DFT results

HSE gives tetragonal Ta2Au2In [I4/mmm] a density of states within about 0.2 eV of the Fermi energy of 0.631 states/eV per atom.

PBEsol+SOC predicts that Pd8SnGe [C2/m] has a density of states within about 0.2 eV of the Fermi energy of 0.471 states/eV per atom.

r²SCAN gives hexagonal Sr2In2PAs [P-6m2] (in the Sr2Au2PAs lattice) a density of states within about 0.2 eV of the Fermi energy of 0.467 states/eV per atom.

WC predicts that orthorhombic IrAgCu2Al4 [Cmm2] has a density of states within about 0.2 eV of the Fermi energy of 0.285 states/eV per atom.

SCAN+rVV10 predicts that hexagonal NbTaRuC [P-6m2] has a density of states within about 0.2 eV of the Fermi energy of 0.560 states/eV per atom.

optPBE-vdW predicts that tetragonal MoRh [P4/mmm] has a density of states within about 0.2 eV of the Fermi energy of 0.558 states/eV per atom, a Fermi-surface average of v_F of 6.909 10⁵ m/s and a relative energy E_rel (reference: Pmma structure) of 16.10 meV/atom.

DFT-LDA predicts that D022 TiAl3 [I4/mmm] has a density of states within about 0.2 eV of the Fermi energy of 0.428 states/eV per atom and a Fermi-surface average of v_F of 4.650 10⁵ m/s.

HSE gives trigonal CdIr2Sn2 [P-3m1] a density of states within about 0.2 eV of the Fermi energy of 0.310 states/eV per atom, a G_Hill of 56.44 GPa, an isotropic Young's modulus in the Voigt–Reuss–Hill (VRH) scheme of 150.6 GPa, a C11 of 213.6 GPa, a C12 of 111.9 GPa and a C13 of 115.3 GPa.

optB88-vdW gives tetragonal ZrHf2Ru3 [P4/mmm] a density of states within about 0.2 eV of the Fermi energy of 0.273 states/eV per atom.

DFT-LDA gives IrNiSn4 [P4/mmm] a density of states within about 0.2 eV of the Fermi energy of 0.363 states/eV per atom.

HSE gives V2GaC [P63/mmc] (+3% biaxial strain in the (0001) plane, other dimensions held) a density of states within about 0.2 eV of the Fermi energy of 0.444 states/eV per atom, an energy relative to the unstrained structure of 28.51 meV/atom and a mean biaxial stress (tension positive) of 11.74 GPa.

HSE predicts that TiRu2RhAl2 [Cmmm] (+2.4% uniaxial strain along [010], other dimensions held) has a density of states within about 0.2 eV of the Fermi energy of 0.243 states/eV per atom, an energy relative to the unstrained structure of 9.060 meV/atom and an axial stress under uniaxial loading (tensile positive) of 8.806 GPa.

AM05 gives cubic MnRhPtAl [F-43m] a density of states within about 0.2 eV of the Fermi energy of 0.517 states/eV per atom, a Fermi-surface average of v_F of 4.364 10⁵ m/s, a spin polarization near the Fermi level of -15.78 % and a maximum spin magnetic moment on a single atom of 3.659 μ_B.

HSE predicts that tetragonal SnTiGe2Te2 [P4mm] (+2.4% strain along the [001] axis, no transverse cell relaxation) has a density of states within about 0.2 eV of the Fermi energy of 0.340 states/eV per atom, an energy relative to the unstrained structure of 3.447 meV/atom and an axial stress under uniaxial loading (tensile positive) of 1.888 GPa.

DFT-LDA gives cubic ScZrW4 [F-43m] a density of states within about 0.2 eV of the Fermi energy of 0.646 states/eV per atom.

AM05 gives orthorhombic TiAl2Si [Cmcm] a density of states within about 0.2 eV of the Fermi energy of 0.321 states/eV per atom.